DFT results

compound & symmetry & system & method & remark & result \\
\hline
clean W(110) surface & - & surface W atom (bonded to 10 W, and to Cl of the adsorbate; level with the adsorbate-free surface's top heavy atom; one of 6 alike) beside reacted InCl3 (split into In (on W) and 3 × Cl (on W)), at a coverage of 0.88/nm² & PBEsol ΔSCF on r2SCAN+rVV10 geometries & its lab check passed, but had no case like this; other products may be lower & W 4f7/2 binding energy (referenced to the Fermi level, calibrated to one measured line) 31.23 eV; W 4f7/2 binding energy shift relative to the substrate peak -0.16 eV \\
TiSi & No. 62 & vacancy-assisted Co migration, Si-site substitution plus Si vacancy, b < c < a cell convention, element-rich limits at the elemental phases or spontaneous vacancy onset, ignoring other compounds & RPBE on r2SCAN geometries & the same calculation in r2SCAN missed its lab check; diffusion in real samples may be far faster & E$_a$ for diffusion, equilibrium c$_v$, Ti-rich 3.45 eV; E$_a$ for diffusion, equilibrium c$_v$, Si-rich 4.92 eV \\
amorphous InGaZnO_x (In/Ga/Zn molar ratio 3/2/1) & - & In atom (bonded to 6 O at 2.11 to 2.37 Å), pristine, quenched model 6 & LAK on r2SCAN geometries & such values missed their lab check, which had only other elements; a learned potential made the glass & ¹¹⁵In nuclear quadrupole coupling constant (C_Q) 199 MHz \\
substitutional P on the Ru site in amorphous Ru$_{50}$Ta$_{50}$ & - & avg. over sites & RPBE on r2SCAN geometries & the same calculation in r2SCAN missed its lab check; a learned potential made the glass; only 2 sites gave a value; sites were chosen for an easy hop of the host's atom & vacancy-hop activation energy relative to Ru self-diffusion (migration barrier difference minus binding energy) -0.16 eV \\
t-phase HfO$_2$ (space group P42/nmc) with 6.25 cation% La and 6.25 cation% Ta & - & epitaxially strained to the (001) plane of the polar phase at -2% biaxial strain, in its own lowest-energy orientation, single Hf$_{28}$La$_2$Ta$_2$O$_{64}$ SQS & DFT-LDA & the same calculation in r2SCAN+rVV10 missed its lab check; the tetragonal cell is distorted, and is tetragonal only on average & energy referenced to the polar Pca21 film 22.9 meV per formula unit \\
H-terminated diamond(111) (one H per surface C atom) & - & band of the symmetric N-C stretch of CH3 bonded to N (mixed with the motion of the slab's own bonds; 4 modes per cell) at the reacting site after the step C-H* + Hf(NMe2)4 → C-Hf(NMe2)3* + HNMe2, in-plane cell area of 0.9 nm² & GGA-PBEsol & the product may have lower forms; less sure, as it couples to atoms that were held & intensity-weighted average harmonic wavenumber 960 cm^-1 \\
Al$_2$Pt & No. 225 & isolated [110] wire in vacuum, 1.46 nm in diameter,, 41-atom Al$_{27}$Pt$_{14}$ repeat unit & r2SCAN meta-GGA & - & mean change in bond length after relaxation, relative to the as-cut structure -1.7 %; maximum transverse internuclear separation d$_{max}$ in the wire 13.4 Å \\
bare β-Ga2O3(010) & - & C atom (in C2H5Zn; bonded to 2 H, C and Zn) of reacted ZnEt2 (split into C2H5Zn (on Ga and O) and C2H5 (on Ga)), coverage 0.73 per nm² & r2SCAN ΔSCF on r2SCAN+rVV10 geometries & its lab check passed, but had no case like this; the surface is metastable, as it has a lower form; other products may be lower & C 1s binding energy (referenced to the vacuum level of the adsorbate-free surface, calibrated to one measured line) 290.72 eV \\
SOCl2 adsorbed on Si(111), with one H on each top Si atom & - & coverage 0.87 per nm², intact & r2SCAN+rVV10 & not checked against measurements; at best metastable, as a reacted form is lower in r2SCAN+rVV10 & electronic adsorption energy ΔE$_{ads}$, exothermic negative -0.30 eV \\
clean Cu(111) surface & - & C atom (in C2H6In; bonded to 3 H and In; one of 2 alike) of the adsorbed product of the step InMe3 → InMe2* + Me*, at a coverage of 1.14/nm² & PBEsol ΔSCF on r2SCAN+rVV10 geometries & not checked against measurements; the product may have lower forms & ΔBE(C 1s) vs. C bonded to 3 H and In in InMe3(g) (adsorbate-free surface work function added) -1.40 eV \\
cubic Y$_2$O$_3$ & No. 206 & defect pair of Zr on the Y site and Ge on the Y site, charge +1, spin 1/2, on the Y site with 6 O at a mean 2.28 Å and the Y site with 6 O at a mean 2.28 Å, about C1 symmetry, nucleus: Zr with 6 O at 2.00 to 2.21 Å, part of the defect, 3.87 Å from the atom with the most spin & PBEsol on HSE06 geometries & this charge is never the stable one; the isotropic part lacks core polarization & b(⁹¹Zr) (axial hf coupling, A∥ = a + 2b) 0.34 MHz \\
one adsorbed Al atom on a (0001)-oriented Co substrate compressed by 1.5% along both in-plane directions & - & - & RPBE & not checked against measurements & lowest-barrier direction's hop activation energy 0.037 eV \\
α-Al$_2$O$_3$ & - & defect pair of Ga on the Al site and C on the O site, charge +3, spin 1/2, about C1 symmetry, nucleus: C with 2 O at 1.40 to 1.42 Å, 1 Ga at 2.12 Å and 1 Al at 2.16 Å, part of the defect and with the most spin & DD-PBE0 on HSE06 geometries & - & isotropic ¹³C hyperfine coupling constant 102 MHz; anisotropic ¹³C HFC A$_{aniso}$ (A∥ = A$_{iso}$ + 2A_aniso) 70.3 MHz; spin density integrated over the atom's Voronoi cell 0.599 electrons \\
zinc-blende GaP & F-43m & interstitial Ge, in the lowest form on its migration path & GGA-PBEsol & a rival form or path lies close; not checked against measurements & isotropic elastic dipole in charge state +2 with the Fermi level at the VBM (positive for lattice expansion) 13.3 eV \\
Pb at the Cu(111)/TiN(111) coincidence interface with N-terminated TiN & - & preferred site, area per solute 0.66 nm², surface cell ratio 4:3, relative rotation 30°, residual TiN strain -2.4% / -2.4% & r2SCAN meta-GGA & an idealized interface, with no sites tried inside the TiN & shortest Pb–Cu interatomic distance involving the solute 2.63 Å; QTAIM charge of the Pb solute 0.13 e; Voronoi volume of the Pb solute 13.2 Å³ \\
Ge & - & Cu substitutional, at the measured lattice, charge 0, spin 1/2, about Cs symmetry, nucleus: Ge with 4 Ge at 2.45 to 2.47 Å, 6.12 Å from the atom with the most spin, mean of 4 alike & HSE06 hybrid DFT & probably depends on the cell's size; sensitive to the k-mesh; the isotropic part lacks core polarization & isotropic ⁷³Ge hyperfine constant -2.58 MHz; uniaxial part (A∥ − A$_{iso}$)/2 of the Ge-73 hyperfine tensor -1.19 MHz \\
CoSi$_2$ & No. 225 & phosphorus trapped by the silicon vacancy, P with 4 Co and 6 Si neighbors & r2SCAN meta-GGA & - & nearest P–Co separation 2.24 Å; nearest P–Si separation 2.69 Å; distance from P to the nearest ideal Si lattice site (vacant) 0.00 Å \\
InGaZnO4 & P2/m & W on In's site next to interstitial F, Ga and Zn ordered in rows, charge +1, spin 1/2, on the In site with 6 O at a mean 2.19 Å, about Cs symmetry, nucleus: F with 2 In at 2.19 Å, 3 O at 2.21 to 2.46 Å and 1 Ga at 2.33 Å, part of the defect, 3.52 Å from the atom with the most spin & HSE06 hybrid DFT & sensitive to the k-mesh & spin density integrated over the atom's Voronoi cell -0.002 electrons; net p-electron spin within the atom's projector augmented-wave sphere -0.002 electrons \\
bare Ni(111) & - & ordered monolayer of the amine C18H39N (R-NH2 → RNH2*, R = octadecyl), 5.5 molecules per nm², 2 per cell & BEEF-vdW on rev-vdW-DF2 geometries & this kind of calculation missed its lab check; such changes were mostly too negative & overlayer-induced change in work function ΔW -3.33 eV \\
ordered Ga$_{0.25}$Al$_{0.75}$P & No. 215 & Ta on the Al site, ordered alloy & DD-RSH-CAM & - & E$_{ZPL}$ (hole capture, initial charge 0) 1.30 eV; lattice reorganization energy λ (h⁺ capture, initial q = 0) 0.14 eV; mean phonon energy ħω for hole capture at q = 0 44 meV; Huang–Rhys factor S (lower bound, hole capture, q = 0) 3.3; classical hole capture barrier (q = 0) 2.32 eV; E$_{em}$ (radiative h⁺ capture, initial charge 0) 1.16 eV \\
SiC & No. 186 & Sc dopant on the Si sublattice at the C core of the 30° Shockley partial on the basal plane, 4H polytype, Burgers vector 1/3⟨1-100⟩, line along ⟨11-20⟩, glide plane (0001), core structure: glide set, with its core atoms paired along the line, one defect per 12.3 Å of line & r2SCAN meta-GGA & this method missed its lab check in Si & E$_b$ to the dislocation (q = -1, E$_b$ > 0 attractive) 0.96 eV; E$_b$ to the dislocation (q = 0, E$_b$ > 0 attractive) 1.54 eV \\
Cl + Zn(C$_2$H$_5$)$_2$ → HCl + Zn(CH$_3$CH)(C$_2$H$_5$) (abstraction, gas phase) & - & - & r2SCAN-D4//ωB97X-D3(BJ) & - & ΔH of reaction at 298 K -51.7 kJ/mol \\
reaction of SiBr$_3$F with HF to form SiBr$_2$F$_2$ and HBr in the gas phase & - & - & ωB97M-V//ωB97X-D3(BJ) & - & Eckart tunneling coefficient of the highest-lying transition state at 100 °C 1; Eckart tunneling coefficient of the highest-lying transition state at 200 °C 1; Eckart tunneling coefficient of the highest-lying transition state at 300 °C 1; Eckart tunneling coefficient of the highest-lying transition state at 400 °C 1 \\
(V_N + H) near the interface of GaN(0001) with overlying Al$_2$O$_3$ & - & in the GaN, 0.9 Å away from interface 2 with Al$_2$O$_3$, nitrogen face (000$\bar{1}$) & HSE06 hybrid DFT & one site in one model; a lower state of another sort isn't counted; the passivant doesn't stay bonded at the defect; an unsure charge correction; not checked against measurements & E$_{bind}$(H) referenced to H interstitial 5.1 Å deep in GaN, E$_F$ at valence-band maximum of GaN, positive for binding 1.22 eV \\
gas-phase oxidative addition Pt(acac)2 + CH4 → PtH(acac)2(CH3) & - & acac: acetylacetonate & ωB97X-D3(BJ) & - & Hirshfeld (stockholder) charge of platinum in the product 0.56 e \\
amorphous SiO2 with 4.1 OH per nm² & - & band of the antisymmetric C-H stretch of CH3 bonded to N (the 2nd highest in wavenumber of 3 such; 2 modes per cell) at the reacting site before the step O-H* + (O)2Hf(NEtMe)2* → (O)3Hf(NEtMe)* + HNEtMe (earlier: Hf(NEtMe)4 binds at O-H and loses NEtMe as HNEtMe, then the grafted group loses NEtMe as HNEtMe to another O-H), 1.5 nm² cell & r2SCAN+rVV10 & such values missed their lab check in r2SCAN+rVV10; one small patch, and a learned potential made the glass & intensity-weighted average harmonic wavenumber 3043 cm^-1; anharmonic vibrational frequency in the Morse approximation 2910 cm^-1; harmonic band position after H → D exchange 2256 cm^-1 \\
TaN & No. 187 & interstitial Ge (Ge$_{i}$) diffusion & RPBE on r2SCAN geometries & not checked against measurements & migration energy in the (001) plane 3.48 eV; upper bound on the migration barrier for three-dimensional diffusion 5.45 eV; formation energy of the highest transition state for Ge migration, referenced to bulk Ge 13.01 eV; energy cost of the true interstitial over the most stable form, where it replaces a host atom on its site 2.84 eV; E$_m$ for the direct interstitial mechanism, solute never residing on a host site 1.30 eV \\
wurtzite Al$_{0.67}$Sc$_{0.33}$N(0001) thin-film capacitor with its top and bottom Mo(110) electrodes shorted together & - & 8 cation planes thick, ordered alloy with zigzag chains of the rarer cation, bcc Mo strained to fit the film, abrupt single-domain model, with Al in place of the metal of the electrode's first plane at its top interface, at the top electrode & PBEsol with a finer k-mesh on r2SCAN+rVV10 geometries & the same calculation in r2SCAN+rVV10 missed its lab check; an electrode reconstructed; includes any change in the interface's bonding & n-type Schottky barrier for P away from the electrode relative to P toward it -0.58 eV \\
surface reaction AlH(CH$_3$)$_2$* → Al(CH$_3$)$_2$* + H* over Al$_3$Sc(111) (Al/Sc termination) at a Me-amd coverage of 2.5 per nm² & - & 2.03 nm² cell, Me-amd: N,N'-dimethylacetamidinate & rev-vdW-DF2 & this method missed its lab check on clean surfaces' barriers; the clean surface was searched harder than the layer; the clean surface's cell may differ in width & E$_{TS}$(covered) − E$_{TS}$(clean), both relative to the gas phase 0.05 eV \\
AlRh & No. 221 & vacancy-assisted Bi migration, on the Al sublattice, in a pair with one Al vacancy & r2SCAN meta-GGA & this method missed its lab check; an upper bound & diffusion activation energy at constant vacancy concentration 1.43 eV \\
amorphous In-Ga-Zn oxide (In:Ga:Zn = 1:4:1) & - & O atom (neighbours Ga at 1.83 Å (which has 4 O), Ga at 1.83 Å (4 O), Zn at 1.90 Å (4 O)), defect-free, quenched sample 1, 1 eV broadening, energy scale calibrated to ZnO's measured peak & LAK with a full core hole on r2SCAN geometries & not checked against measurements; a learned potential made the glass & peak absorption cross section at the oxygen K edge (1st peak out of 3) 1.53 Mb; absolute height of the 2nd of 3 peaks in the oxygen K-edge absorption spectrum 1.01 Mb; O K-edge absorption cross section at the 3rd of 3 peaks 0.37 Mb \\
free-standing Hf$_{0.5}$Zr$_{0.5}$O$_2$ slab (parent phase: non-polar orthorhombic Pbcn, orientation: (101), cation layers: 8) & - & 4.9 x 5.7 x 5.2 Å reference cell for hkl, interleaved Hf and Zr planes, uncovered surfaces & HSE06 on r2SCAN+rVV10 geometries & not checked against measurements; it may have no barrier to the lower form; only metastable & abs(E$_{vac}$(top face) − E$_{vac}$(bottom face)) 0.06 eV \\